Formula  Space group  System  Theory  one-dimensional root-mean-square displacement of barium at 298 K from dispersion-corrected r2SCAN [Å]
Ba2PI  R-3m  element: Ba  r2SCAN+rVV10, harmonic  0.114